Calculated properties

Compound	Symmetry	Case	Method	Remark	Result	measured
TaAg3	No. 221	uniaxial [111] strain of -1.5%	AM05	-	DOS within ~0.2 eV of EF 1.781 states/eV per atom; tension-positive uniaxial stress -2.436 GPa	-
Mn	No. 229	-	DFT-PBEsol	-	DOS within ~0.2 eV of EF 2.095 states/eV per atom; average Fermi velocity 3.227 10⁵ m/s; Hill shear modulus 65.23 GPa; Young's modulus E in the Hill approximation 182.8 GPa; single-crystal elastic constant C11 336.2 GPa; single-crystal elastic constant C12 294.3 GPa	Mn (I-43m): shear modulus = 76.5 GPa, Young's modulus = 200 GPa (293 K)
β-tin Ge	-	-	DFT (LDA)	-	DOS within ~0.2 eV of EF 0.382 states/eV per atom; average Fermi velocity 13.68 10⁵ m/s	-
BaY2MnO5	Immm	+0.8% uniaxial strain along [100]	DFT-PBEsol	-	DOS within ~0.2 eV of EF 0.213 states/eV per atom; spin polarization around the Fermi energy -44.22 %; largest atomic spin magnetic moment 3.727 μ_B	-
LiTiAg2	No. 225	at the lattice parameters of LiTiPt2	DFT-PBEsol	-	DOS within ~0.2 eV of EF 0.863 states/eV per atom; average Fermi velocity 3.162 10⁵ m/s	-
GeSiCSn	No. 25	pressurized to 5 GPa	DFT-PBEsol	-	DOS within ~0.2 eV of EF 0.260 states/eV per atom; average Fermi velocity 8.611 10⁵ m/s	-
WGe2	I4/mmm	-	r2SCAN+D3(BJ)	-	DOS within ~0.2 eV of EF 0.201 states/eV per atom; average Fermi velocity 4.740 10⁵ m/s	-
L10 NiFe	-	uniaxial [100] strain of +0.5%	TPSS	-	DOS within ~0.2 eV of EF 0.609 states/eV per atom; average Fermi velocity 4.878 10⁵ m/s; spin polarization around the Fermi energy -38.04 %; largest atomic spin magnetic moment 2.590 μ_B	unstrained Fe0.5Ni0.5 (alloy, Fm-3m): ordered moment = 2.6 μB (for Fe, neutron diffraction and magnetometry)
MoAs2	C2/m	-	r2SCAN+rVV10	-	DOS within ~0.2 eV of EF 0.328 states/eV per atom	-
CoNiAl2	R3m	-	DFT-r2SCAN	-	DOS within ~0.2 eV of EF 0.658 states/eV per atom; average Fermi velocity 3.056 10⁵ m/s; spin polarization around the Fermi energy -42.22 %; largest atomic spin magnetic moment 1.638 μ_B	-
Ge2SbGaTe5	No. 156	+2.4% (0001) biaxial strain, out-of-plane dimension fixed	DFT-r2SCAN	doubtful: the k-mesh, or the interpolation on it, may be too coarse	DOS within ~0.2 eV of EF 0.200 states/eV per atom	-
TaSi2	No. 139	-	DFT-PBE	-	DOS within ~0.2 eV of EF 0.279 states/eV per atom	-
Ca2TiMoO6	No. 123	-	DFT-r2SCAN	-	DOS within ~0.2 eV of EF 0.231 states/eV per atom	-
WReTe4	No. 187	-	DFT-PBEsol	-	DOS within ~0.2 eV of EF 0.592 states/eV per atom; largest atomic spin magnetic moment 0.000 μ_B	-
B11 TiAg	-	biaxial ε∥ = +1.5%, (001) plane	DFT-PBEsol	-	DOS within ~0.2 eV of EF 0.444 states/eV per atom	-
NbAl	No. 12	-	DFT-PBE	-	DOS within ~0.2 eV of EF 0.653 states/eV per atom	-
PbGe	No. 216	-	DFT-PBE	-	DOS within ~0.2 eV of EF 0.203 states/eV per atom; average Fermi velocity 7.900 10⁵ m/s	-
TaNi2	No. 139	biaxial ε∥ = +2.25%, (100) plane	DFT-r2SCAN	-	DOS within ~0.2 eV of EF 0.420 states/eV per atom; average Fermi velocity 4.254 10⁵ m/s; E(ε) − E(0) 8.691 meV per atom; average in-plane stress (tensile positive) 4.967 GPa	-
CoAl2	No. 164	-	DFT-r2SCAN	-	DOS within ~0.2 eV of EF 0.446 states/eV per atom; spin polarization around the Fermi energy -22.32 %; largest atomic spin magnetic moment 0.999 μ_B	-
HfZrN2	P-6m2	+1% uniaxial strain along [1-100], other dimensions held	DFT-PBE	-	DOS within ~0.2 eV of EF 0.268 states/eV per atom; E(ε) − E(0) 1.665 meV per atom; tension-positive uniaxial stress 4.750 GPa	-
Ti2Mo2VN5	No. 107	-	LAK	-	DOS within ~0.2 eV of EF 0.467 states/eV per atom	-
Ru5Pt3	P-6m2	+0.8% biaxial strain in the (0001) plane	optB88-vdW	-	DOS within ~0.2 eV of EF 1.148 states/eV per atom	-
NiSiF6	No. 123	-	DFT (LDA)	-	DOS within ~0.2 eV of EF 0.365 states/eV per atom; spin polarization around the Fermi energy -72.41 %; largest atomic spin magnetic moment 1.006 μ_B	-
ZrNb2MoN4	Cm	-	DFT-PBEsol	-	DOS within ~0.2 eV of EF 0.319 states/eV per atom	-
Ta3Al5	Pmmm	-1.2% biaxial strain in the (010) plane	DFT-PBE	-	DOS within ~0.2 eV of EF 0.529 states/eV per atom; E(ε) − E(0) 2.918 meV per atom; average in-plane stress (tensile positive) -2.186 GPa	-
NbNiAl2	No. 119	-	DFT-PBE	-	DOS within ~0.2 eV of EF 0.847 states/eV per atom	-
NbWO4	No. 119	ε = +2.25% along [100], all other strain components zero	DFT-PBE	-	DOS within ~0.2 eV of EF 0.235 states/eV per atom	-
Mn2Ni4InGa	No. 166	-	vdW-DF-cx	-	DOS within ~0.2 eV of EF 0.662 states/eV per atom; spin polarization around the Fermi energy -27.88 %; largest atomic spin magnetic moment 3.426 μ_B	-
PtNi3Pb4	No. 160	-	LDA (VWN)	-	DOS within ~0.2 eV of EF 0.535 states/eV per atom	-
GaAlNP	P-6m2	-	DFT-PBE	doubtful	DOS within ~0.2 eV of EF 0.079 states/eV per atom	-
ordered Ti0.5Zr0.5N	No. 187	at the lattice parameters of HfZrN2	PW91	-	DOS within ~0.2 eV of EF 0.342 states/eV per atom; average Fermi velocity 3.662 10⁵ m/s	-
Hf2Ag	No. 139	-	PBE+SOC	-	DOS within ~0.2 eV of EF 0.425 states/eV per atom; average Fermi velocity 4.524 10⁵ m/s	-